Nb3Be2 in P4/mbm / DFT (r2SCAN) / energy release (−ΔE) on reactive uptake of H2: 1.41 eV per molecule / first-step gravimetric H2 capacity: 0.68 %
Zr2MoIn in Fm-3m / DFT (r2SCAN) (remark: the crystal is unstable) / energy release (−ΔE) on reactive uptake of H2: 3.41 eV per molecule
Ti5AlSb2 in I4/mcm / DFT (r2SCAN) / energy release (−ΔE) on reactive uptake of H2: 1.10 eV per molecule / first-step gravimetric H2 capacity: 0.40 %
Zr4IrGa in P4/mcc, species: H2, start: crystal / DFT-PBEsol (remark: the crystal is unstable) / energy release (−ΔE) on reactive uptake of H2: 2.09 eV per molecule
Ti3Si2 in P4/mbm / DFT (r2SCAN) (remark: the crystal is unstable) / energy release (−ΔE) on reactive uptake of H2: 1.53 eV per molecule